Simulation summary

Q: What does r²SCAN + Kubo-Greenwood on PBEsol geometries give for chemical (antisite) disorder in cubic NiAl in Pm-3m (long-range order parameter 0.00, where 1 is ordered and 0 random, atoms at rest, averaged over directions) (remark: not checked against measurements; the lattice partly rebuilt itself on relaxing; a cell changed shape, which a film might not allow)?
A: The residual resistivity ρ0 is 93.8 μΩ·cm.

Task: estimate the PBEsol + Kubo-Greenwood result for amorphous W65C35 (melt-quenched, atoms at rest) (remark: the same calculation in r2SCAN missed its lab check on glasses; some light atoms bonded to each other; a learned potential made the glass).
Answer: residual resistivity 149 μΩ·cm

Q: What does PBEsol + Kubo-Greenwood give for Si randomly substituted for Ir in orthorhombic IrSi in Pnma (6.0 per 100 lattice sites, or 12% of the Ir sites, atoms at rest, averaged over directions) (remark: not checked against measurements; part may come from the host's own distortion; a cell changed shape, which a film might not allow)?
A: The residual resistivity ρ0 is 258 μΩ·cm and the specific residual resistivity of the defects ρ0/c is 43 μΩ cm per % of sites.

Q: What does r²SCAN + Kubo-Greenwood on PBEsol geometries give for amorphous Ru65Al35 (melt-quenched, atoms at rest) (remark: this method missed its lab check on glasses; a learned potential made the glass)?
A: The residual resistivity is 157 μΩ·cm.

Q: What does PBEsol + Kubo-Greenwood give for chemical (antisite) disorder in tetragonal Al3V in I4/mmm (D022 structure, long-range order parameter 0.75, where 1 is ordered and 0 random, atoms at rest, averaged over directions) (remark: not checked against measurements; unreliable and perhaps mostly an artifact, as the method gives even the perfect crystal a sizable resistivity; the host has few or slow carriers, so it may be off severalfold; run without spin, though such a defect may be magnetic)?
A: The residual resistivity ρ0 is 250 μΩ·cm.

Q: What does LDA + Kubo-Greenwood on PBEsol geometries give for randomly placed H atoms on N sites in TaN in P-6m2 (5.9 per 100 lattice sites, or 12% of the N sites, atoms at rest, averaged over directions) (remark: not checked against measurements; over 15% unsure, as the sampled cells differ; unreliable and perhaps mostly an artifact, as the method gives even the perfect crystal a sizable resistivity; the host has few or slow carriers, so it may be off severalfold)?
A: The residual resistivity ρ0 is 620 μΩ·cm and the specific residual resistivity of the defects ρ0/c is 110 μΩ cm per % of sites.

Q: What does PBEsol + Kubo-Greenwood give for Al randomly substituted for Mo in cubic Mo in Im-3m (6.0 per 100 lattice sites, atoms at rest, averaged over directions) (remark: not checked against measurements)?
A: The residual resistivity ρ0 is 37.5 μΩ·cm and the specific residual resistivity of the defects ρ0/c is 6.2 μΩ cm per % of sites.

Task: estimate the PBEsol + Kubo-Greenwood result for Ti randomly substituted for Si in orthorhombic TiSi in Pnma (12.0 per 100 lattice sites, or 24% of the Si sites, atoms at rest, averaged over directions) (remark: not checked against measurements; may be somewhat high, as the method gives the perfect crystal a resistivity too; the host has few or slow carriers, so it may be off severalfold; run without spin, though such a defect may be magnetic; the lattice partly rebuilt itself on relaxing; a cell changed shape, which a film might not allow).
Answer: residual resistivity ρ0 180 μΩ·cm and specific residual resistivity of the defects ρ0/c 15 μΩ cm per % of sites

Task: estimate the PBEsol + Kubo-Greenwood result for random vacancies on the Al sublattice of tetragonal TiAl in P4/mmm (5.9 per 100 lattice sites, or 12% of the Al sites, atoms at rest, averaged over directions) (remark: not checked against measurements).
Answer: residual resistivity ρ0 42.5 μΩ·cm and specific residual resistivity of the defects ρ0/c 7.2 μΩ cm per % of sites

Task: estimate the PBEsol + Kubo-Greenwood result for structurally amorphous Rh35Si65 (melt-quenched, atoms at rest) (remark: the same calculation in r2SCAN missed its lab check on glasses; such Si-rich glasses come out far too low; a learned potential made the glass).
Answer: residual resistivity 270 μΩ·cm

Task: estimate the PBEsol + Kubo-Greenwood result for randomly placed Si atoms on Pt sites in PtSi in Pnma (3.0 per 100 lattice sites, or 6% of the Pt sites, atoms at rest, averaged over directions) (remark: not checked against measurements; the perfect host distorts too; part may come from the host's own distortion; many defects may have changed form on relaxing).
Answer: residual resistivity ρ0 99.0 μΩ·cm and specific residual resistivity of the defects ρ0/c 33 μΩ cm per % of sites

Q: What does LDA + Kubo-Greenwood on PBEsol geometries give for random vacancies on the Mo sublattice of tetragonal Mo2N in I4_1/amd (12.0 per 100 lattice sites, or 18% of the Mo sites, atoms at rest, averaged over directions) (remark: not checked against measurements; the perfect host distorts too; even the perfect host changes shape in PBEsol, so it may not keep this structure)?
A: The residual resistivity ρ0 is 170 μΩ·cm and the specific residual resistivity of the defects ρ0/c is 14 μΩ cm per % of sites.

Q: What does r²SCAN + Kubo-Greenwood on PBEsol geometries give for amorphous Cu20Si80 (melt-quenched, atoms at rest) (remark: this method missed its lab check on glasses; over 15% unsure, as the sampled cells differ; the cells have too few levels near the Fermi level for a sure extrapolation; the true value may be far higher, owing to localization; such Si-rich glasses come out far too low; not fully relaxed; a learned potential made the glass)?
A: The residual resistivity is 600 μΩ·cm.

Task: estimate the LDA + Kubo-Greenwood on PBEsol geometries result for random vacancies on the Sc sublattice of orthorhombic ScSi in Cmcm (6.2 per 100 lattice sites, or 12% of the Sc sites, atoms at rest, averaged over directions) (remark: not checked against measurements).
Answer: residual resistivity ρ0 142 μΩ·cm and specific residual resistivity of the defects ρ0/c 23 μΩ cm per % of sites

Task: estimate the PBEsol + Kubo-Greenwood result for randomly placed H atoms on N sites in HfN in Fm-3m (2.9 per 100 lattice sites, or 6% of the N sites, atoms at rest, averaged over directions) (remark: not checked against measurements).
Answer: residual resistivity ρ0 29.1 μΩ·cm and specific residual resistivity of the defects ρ0/c 10 μΩ cm per % of sites

Task: estimate the r²SCAN + Kubo-Greenwood on PBEsol geometries result for structurally amorphous Pt2Si (melt-quenched, atoms at rest) (remark: this method missed its lab check on glasses; even the perfect host changes shape in PBEsol, so it may not keep this structure; a learned potential made the glass).
Answer: residual resistivity 157 μΩ·cm

Task: estimate the r²SCAN + Kubo-Greenwood on PBEsol geometries result for Cl randomly substituted for N in trigonal Ta2N in P-3m1 (3.0 per 100 lattice sites, or 9% of the N sites, atoms at rest, averaged over directions) (remark: not checked against measurements; many defects may have changed form on relaxing).
Answer: residual resistivity ρ0 58.3 μΩ·cm and specific residual resistivity of the defects ρ0/c 19 μΩ cm per % of sites

Task: estimate the r²SCAN + Kubo-Greenwood on PBEsol geometries result for randomly placed Si atoms on Ru sites in RuSi in Pm-3m (11.8 per 100 lattice sites, or 24% of the Ru sites, atoms at rest, averaged over directions) (remark: not checked against measurements; the true value may be far higher, owing to localization; the lattice partly rebuilt itself on relaxing; a cell changed shape, which a film might not allow; not fully relaxed).
Answer: residual resistivity ρ0 400 μΩ·cm and specific residual resistivity of the defects ρ0/c 34 μΩ cm per % of sites

Task: estimate the PBEsol + Kubo-Greenwood result for random vacancies on the Ni sublattice of trigonal Ni2Al3 in P-3m1 (12.0 per 100 lattice sites, or 30% of the Ni sites, atoms at rest, averaged over directions) (remark: not checked against measurements).
Answer: residual resistivity ρ0 49.2 μΩ·cm and specific residual resistivity of the defects ρ0/c 4.1 μΩ cm per % of sites

Task: estimate the LDA + Kubo-Greenwood on PBEsol geometries result for nitrogen atoms inserted at random interstitial positions in tetragonal MoSi2 in I4/mmm (5.8 per 100 lattice sites, atoms at rest, averaged over directions) (remark: not checked against measurements; the extrapolation to zero broadening is over 20% unsure; the cells have too few levels near the Fermi level for a sure extrapolation; the true value may be far higher, owing to localization; the host has few or slow carriers, so it may be off severalfold).
Answer: residual resistivity ρ0 428 μΩ·cm and specific residual resistivity of the defects ρ0/c 74 μΩ cm per % of sites

Q: What does r²SCAN + Kubo-Greenwood on PBEsol geometries give for random vacancies on the Au sublattice of monoclinic AuAl in P2_1/m (6.0 per 100 lattice sites, or 12% of the Au sites, atoms at rest, averaged over directions) (remark: not checked against measurements; the perfect host distorts too; a cell changed shape, which a film might not allow)?
A: The residual resistivity ρ0 is 40.2 μΩ·cm and the specific residual resistivity of the defects ρ0/c is 6.7 μΩ cm per % of sites.

Task: estimate the LDA + Kubo-Greenwood on PBEsol geometries result for hydrogen atoms inserted at random interstitial positions in cubic CoSi2 in Fm-3m (2.9 per 100 lattice sites, atoms at rest, averaged over directions) (remark: not checked against measurements; the extrapolation to zero broadening is over 20% unsure).
Answer: residual resistivity ρ0 4.2 μΩ·cm and specific residual resistivity of the defects ρ0/c 1.4 μΩ cm per % of sites

Q: What does PBEsol + Kubo-Greenwood give for randomly placed Sc atoms on Al sites in Al2Sc in Fd-3m (5.9 per 100 lattice sites, or 9% of the Al sites, atoms at rest, averaged over directions) (remark: not checked against measurements)?
A: The residual resistivity ρ0 is 125 μΩ·cm and the specific residual resistivity of the defects ρ0/c is 21 μΩ cm per % of sites.

Task: estimate the r²SCAN + Kubo-Greenwood on PBEsol geometries result for amorphous Rh80O20 (melt-quenched, atoms at rest) (remark: this method missed its lab check on glasses; a learned potential made the glass).
Answer: residual resistivity 98.5 μΩ·cm